DFT results

Si(100)-(2×1), with one Cl on each dimer atom, surface Si atom (bonded to Cl and 2 Si, and to S of the adsorbate; 1.9 Å below the adsorbate-free surface's top heavy atom; one of 2 alike) beside adsorbed atomic S, coverage 0.85 per nm²; PBEsol ΔSCF on r2SCAN+rVV10 geometries (remark: its lab check passed, but had no case like this; a bond of the surface opens); Si 2p3/2 binding energy (referenced to the vacuum level of the adsorbate-free surface, calibrated to one measured line): 106.18 eV; Si 2p3/2 chemical shift referenced to the substrate's own Si 2p3/2 line: 1.17 eV
clean NiSi(010) (Pnma setting, b the shortest axis), surface Si atom (bonded to 4 Ni and Si, and to C of the adsorbate; level with the adsorbate-free surface's top heavy atom; one of 2 alike) beside reacted GaMe3 (split into CH3Ga (on Ni and Si) and 2 × CH3 (on Si)), coverage 0.89 × 10¹⁴ cm⁻²; RPBE ΔSCF on r2SCAN+rVV10 geometries (remark: its lab check passed, but had no case like this; the thin slab distorts; the surface is metastable, as it has a lower form; other products may be lower); EB(Si 2p3/2) (EF = 0, calibrated to one experimental line): 99.38 eV; Si 2p3/2 chemical shift referenced to the substrate's own Si 2p3/2 line: -0.30 eV
bare CoSi2(111), ending in a Si-Co-Si trilayer, surface Si atom (bonded to H, 3 Co and 2 Si, and to Al of the adsorbate; level with the adsorbate-free surface's top heavy atom) beside reacted AlH3(NMe3) (split into C3H11AlN (on Co and Si) and H (on Co)), coverage 0.91 per nm²; RPBE ΔSCF on r2SCAN+rVV10 geometries (remark: its lab check passed, but had no case like this; other products may be lower); EB(Si 2p3/2) (EF = 0, calibrated to one experimental line): 99.44 eV; Si 2p3/2 chemical shift referenced to the substrate's own Si 2p3/2 line: -0.05 eV
amorphous SiO2 with 4.1 OH per nm², Si atom (in C4H12NSi; bonded to 2 H and N, and to O of the surface) of the adsorbed product of the step O-H* + SiH2(NEt2)2 → O-SiH2(NEt2)* + HNEt2, coverage 0.69 per nm²; PBEsol ΔSCF on r2SCAN+rVV10 geometries (remark: its lab check passed, but had no case like this; one small patch, and a learned potential made the glass; the surface is metastable, as it has a lower form; the product may have lower forms); Si 2p3/2 binding energy (referenced to the vacuum level of the adsorbate-free surface, calibrated to one measured line): 107.32 eV; Si 2p3/2 chemical shift referenced to the substrate's own Si 2p3/2 line: -1.27 eV
Ru(0001) surface with a 1/4 ML p(2×2) oxygen adlayer in hcp hollow sites, Si atom (bonded to 4 O) of intact adsorbed Si(OEt)4, coverage 0.99 × 10¹⁴ cm⁻²; r2SCAN ΔSCF on r2SCAN+rVV10 geometries (remark: its lab check passed, but had no case like this; the hole is probably overscreened in this small cell); EB(Si 2p3/2) (EF = 0, calibrated to one experimental line): 102.89 eV
adsorbate-free β-Si3N4(0001); HSE06 ΔSCF on r2SCAN+rVV10 geometries (remark: its lab check passed, but had no case like this; the surface is metastable, as it has a lower form); Si 2p3/2 core-level binding energy of an interior atom about 3 Å below the surface (relative to vacuum, calibrated against one experimental peak): 106.81 eV; N 1s core-level binding energy of an interior atom about 3 Å below the surface (relative to vacuum, calibrated against one experimental peak): 402.66 eV